We ran MS1 on RbPbTe2 in I4/mcm and found that its electronic density of states near the Fermi level (within about 0.2 eV) is 0.371 states/eV per atom. When ordered Cd0.75Zn0.25S0.5Te0.5 in R3m, No. 160 is calculated with PBEsol, the c44 is 13.85 GPa, the ν_H is 0.350, the aggregate compressional wave velocity V_P is 3.708 km s⁻¹, the polycrystalline transverse sound velocity is 1.781 km s⁻¹ and the Θ_D (elastic) is 197.1 K. When CaGe2 in P4_2/mnm, No. 136 is calculated with WC (remark: doubtful: it includes the strain energy of another functional's geometry), the E_form is 0.11 eV/atom. When Fe6PtPd in Fm-3m, No. 225 (uniaxial [001] strain of +0.5%) is calculated with PBEsol, the cell volume per atom is 12.4 A^3/atom. When Hf2VS5Te in P3m1 (on the lattice of Hf2TaS5Te) is calculated with r²SCAN, the net magnetic moment μ is 0.13 Bohr magnetons per atom. When ordered Rb0.25Li0.75TaO3 in Im-3, No. 204 is calculated with PBEsol, the E_form is -2.72 eV/atom. We ran HSE06 on Ca8Co in Fm-3m and found that its lowest optical phonon frequency at Γ (imaginary shown as negative) is 63.41 cm-1. When CoRuNi16 in C2/m (on the lattice of CoRuCu16) is calculated with r²SCAN, the net magnetic moment μ is 0.87 Bohr magnetons per atom. When C9H5F3MoO3 in P1, No. 1 (under 2 GPa pressure) is calculated with HSE06+D3(BJ) (remark: doubtful), the orientationally averaged effective hole mass (harmonic average) is 7.902 m₀. We ran PBEsol on Ca3As2 in P6_3/mmc, No. 194 and found that its polycrystalline transverse sound velocity is 2.354 km s⁻¹ and its Θ_D (elastic) is 246.9 K. When Sn4Si3Ge in P3m1 (-1.5% biaxial strain in the (0001) plane) is calculated with optB88-vdW, the theoretical E_g (direct) is 0.221 eV. We ran HSE06 on BaSr3SeTe3 in Amm2 and found that its theoretical VBM–CBM gap is 2.45 eV.